DFT results

compound & symmetry & system & measured & method & remark & formation energy [eV/atom] \\
\hline
ordered CdS₀.₅Se₀.₅ & P3m1 & - & - & PBE & - & -0.62 \\
PdMoTe₄ & P2/m & - & - & LDA & doubtful: it includes the strain energy of another functional's geometry & -0.12 \\
Na₃TaSe₄ & I4̄3m & - & - & r2SCAN & - & -1.16 \\
Au3Ag4In5 & P3m1 & - & - & optB88-vdW & doubtful: it includes the strain energy of another functional's geometry & 0.07 \\
CdSn₂CuO₄ & P4mm & - & - & SevenNet-l3i5 (machine-learned potential) & doubtful: it includes the strain energy of another functional's geometry & -0.88 \\
CsVBr₃ & P6₃/mmc & FM state & - & PW91 & doubtful: it includes the strain energy of another functional's geometry & -1.32 \\
PdNi₃Ge₂Si₂ & Pm & - & - & PBE & doubtful: it includes the strain energy of another functional's geometry & -0.38 \\
ordered Hf₀.₅Ti₀.₅Ge₀.₅Si₁.₅ & C2 & - & - & r2SCAN & doubtful: it includes the strain energy of another functional's geometry & -0.44 \\
ScIn₂GaO₆ & R3 & - & - & SevenNet-l3i5 (machine-learned potential) & - & -2.09 \\
Sc2NF2Br & P-6m2 & - & - & PBEsol & - & -2.88 \\
ZrVSe₄ & P4/mmm & - & - & PBEsol & - & -0.70 \\
Au₃NbSe₄ & P4̄3m & - & - & PBEsol & - & -0.17 \\
WCo4Ni3 & P-4m2 & - & - & PBE & doubtful: it includes the strain energy of another functional's geometry & 0.02 \\
ordered Ga₂.₅Al₂.₅C₃P & P3m1 & - & - & MACE-MPA-0 (machine-learned potential) & - & 0.14 \\
ordered HfGe₀.₅Si₁.₅ & C2 & - & - & SevenNet-0 (machine-learned potential) & - & -0.52 \\
HfSTe & P6₃mc & - & - & PBE & doubtful: it includes the strain energy of another functional's geometry & -1.07 \\
MgCdZn2S4 & P3m1 & P3m1 order with 10% unlike pairs & - & r2SCAN & - & -1.08 \\
CuGeAl2Se5 & P3m1 & - & - & LDA & - & -0.53 \\
HfNbSiGeO8 & Cm & - & - & vdW-DF & doubtful: it includes the strain energy of another functional's geometry & -2.59 \\
Ag₂V₃BiO₈ & P2/c & - & - & PBE+U & - & -1.82 \\
Li3PSeS3 & Ama2 & - & - & LDA & doubtful: it includes the strain energy of another functional's geometry & -0.98 \\
Pt₃Au₂CuSn₆ & P3̄m1 & - & - & PET-OMat-S (machine-learned potential) & - & -0.36 \\
ordered WS₁.₂₅Se₀.₇₅ & Pm & Pm configuration, 25% heteroatomic pairs & - & r²SCAN+rVV10 & doubtful: it includes the strain energy of another functional's geometry & -0.82 \\
baddeleyite-type HfO₂ & - & - & formation enthalpy = -1144.7 kJ/mol (monoclinic, 298 K) & vdW-DF-C09 & - & -3.83 \\